Q: What does r2SCAN+rVV10 give for Gd-doped rutile TiO2 with 2 Gd replacing Ti and 1 O vacancy per 16 formula units (lowest-energy configuration found, relaxed to zero stress, space group P1, parent rutile axes with a ≤ b) (remark: this method missed its lab check; the rutile cell is partly reconstructed; the rutile cell can't hold a distortion that may lower it; the cell is polar, so this may be a frozen ferroelectric's response; undoped rutile TiO2 comes out much too soft)?
A: The soft-mode frequency ωs in the a direction is 40 cm^-1, the wavenumber of the soft transverse optical phonon polarised along b is 40 cm^-1, the polar soft-mode frequency ωSM along c is 58 cm^-1, the soft-mode fraction of the ionic dielectric tensor component ε_ion,aa is 0.12, the relative weight of the soft mode in the phonon part of the permittivity (E ∥ b) is 0.14 and the soft-mode dielectric strength normalised to the sum over all polar phonons (E ∥ c) is 0.22.

Q: What does LDA give for TiO2 (anatase, 8 f.u.) with Ti partially replaced by 1 Al and 1 P (most favorable arrangement found, P1 symmetry, no external stress, a ≤ b in the ideal anatase frame) (remark: the same calculation in r2SCAN+rVV10 missed its lab check)?
A: The soft-mode frequency ωs in the a direction is 292 cm^-1, the wavenumber of the soft transverse optical phonon polarised along b is 107 cm^-1, the polar soft-mode frequency ωSM along c is 256 cm^-1, the soft-mode fraction of the ionic dielectric tensor component ε_ion,aa is 0.20, the relative weight of the soft mode in the phonon part of the permittivity (E ∥ b) is 0.11 and the soft-mode dielectric strength normalised to the sum over all polar phonons (E ∥ c) is 0.18.

Task: estimate the PBEsol result for NaCl-type MgO with 2 Be substituted for Mg per 16 formula units (one quasi-random cell, (111) film clamped to the lattice of NbN, space group P1, pseudocubic axes a ≤ b ≤ c) (remark: the same calculation in r2SCAN+rVV10 missed its lab check; r2SCAN+rVV10 missed a lab check of how strain shifts anatase's soft mode).
Answer: soft-mode frequency ωs in the a direction 383 cm^-1, wavenumber of the soft transverse optical phonon polarised along b 369 cm^-1, polar soft-mode frequency ωSM along c 298 cm^-1, soft-mode fraction of the ionic dielectric tensor component ε_ion,aa 0.08, relative weight of the soft mode in the phonon part of the permittivity (E ∥ b) 0.09 and soft-mode dielectric strength normalised to the sum over all polar phonons (E ∥ c) 0.10

Q: What does LDA give for TiO2 (anatase, 8 f.u.) with Ti partially replaced by 2 Sc and 2 Ta (lowest-energy config. found, stress = 0, SG P-1, ideal anatase axes, a ≤ b) (remark: the same calculation in r2SCAN+rVV10 missed its lab check)?
A: The soft-mode frequency ωs in the a direction is 98 cm^-1, the wavenumber of the soft transverse optical phonon polarised along b is 52 cm^-1, the polar soft-mode frequency ωSM along c is 370 cm^-1, the soft-mode fraction of the ionic dielectric tensor component ε_ion,aa is 0.70, the relative weight of the soft mode in the phonon part of the permittivity (E ∥ b) is 0.20 and the soft-mode dielectric strength normalised to the sum over all polar phonons (E ∥ c) is 0.36.

Q: What does LDA give for Al-doped rutile TiO2 with 2 Al replacing Ti and 1 O vacancy per 8 formula units (epitaxial (100) film at a biaxial strain of -2%, most stable of the arrangements tested, P1 structure, in the ideal rutile frame) (remark: the same calculation in r2SCAN+rVV10 missed its lab check; r2SCAN+rVV10 missed a lab check of how strain shifts anatase's soft mode; undoped rutile TiO2 comes out much too soft)?
A: The soft-mode frequency ωs in the a direction is 118 cm^-1, the wavenumber of the soft transverse optical phonon polarised along b is 118 cm^-1, the polar soft-mode frequency ωSM along c is 167 cm^-1, the soft-mode fraction of the ionic dielectric tensor component ε_ion,aa is 0.16, the relative weight of the soft mode in the phonon part of the permittivity (E ∥ b) is 0.15 and the soft-mode dielectric strength normalised to the sum over all polar phonons (E ∥ c) is 0.42.

Task: estimate the r2SCAN+rVV10 result for rock-salt MgO with 2 Be for Mg in 16 formula units (one quasi-random cell, (111) film at -2% biaxial strain, space group P1, pseudocubic axes a ≤ b ≤ c) (remark: this method missed its lab check; r2SCAN+rVV10 missed a lab check of how strain shifts anatase's soft mode).
Answer: soft-mode frequency ωs in the a direction 490 cm^-1, wavenumber of the soft transverse optical phonon polarised along b 465 cm^-1, polar soft-mode frequency ωSM along c 409 cm^-1, soft-mode fraction of the ionic dielectric tensor component ε_ion,aa 0.10, relative weight of the soft mode in the phonon part of the permittivity (E ∥ b) 0.12 and soft-mode dielectric strength normalised to the sum over all polar phonons (E ∥ c) 0.26

Q: What does LDA give for the 8-formula-unit anatase TiO2 cell containing 1 substitutional Y_Ti and 1 interstitial Li_i (lowest-energy arrangement identified, unstressed, Cm, a ≤ b in the ideal anatase setting) (remark: the same calculation in r2SCAN+rVV10 missed its lab check; functionals give different space groups; the cell is polar, so this may be a frozen ferroelectric's response)?
A: The soft-mode frequency ωs in the a direction is 199 cm^-1, the wavenumber of the soft transverse optical phonon polarised along b is 37 cm^-1, the polar soft-mode frequency ωSM along c is 279 cm^-1, the soft-mode fraction of the ionic dielectric tensor component ε_ion,aa is 0.12, the relative weight of the soft mode in the phonon part of the permittivity (E ∥ b) is 0.52 and the soft-mode dielectric strength normalised to the sum over all polar phonons (E ∥ c) is 0.14.

Task: estimate the LDA result for TiO2 (anatase, 8 f.u.) with Ti partially replaced by 1 Y and 1 V (lowest arrangement found, stress-free, space group Cmm2, the ideal anatase cell's axes a ≤ b) (remark: the same calculation in r2SCAN+rVV10 missed its lab check; functionals give different space groups; the cell is polar, so this may be a frozen ferroelectric's response).
Answer: soft-mode frequency ωs in the a direction 65 cm^-1, wavenumber of the soft transverse optical phonon polarised along b 243 cm^-1, polar soft-mode frequency ωSM along c 188 cm^-1, soft-mode fraction of the ionic dielectric tensor component ε_ion,aa 0.42, relative weight of the soft mode in the phonon part of the permittivity (E ∥ b) 0.43 and soft-mode dielectric strength normalised to the sum over all polar phonons (E ∥ c) 0.26